First-principles data

With LAK, we obtain for a sheet of CrOCl a VBM depth below vacuum of 6.7 eV.
With HSE06@PBE, we obtain for a sheet of BiSb3SeTe5 (+1% uniaxial strain in its plane, at right angles to a shortest lattice vector) (remark: doubtful) a VBM depth below vacuum of 5.3 eV.
With LDA, we obtain for a 2D slab of ordered HfS0.5Se1.5 a VBM depth below vacuum of 5.9 eV.
Calculations on a 2D slab of ordered Hf0.8Zr0.2Se2 (+0.75% in-plane biaxial strain) with PBEsol yield a VBM depth below vacuum of 5.5 eV.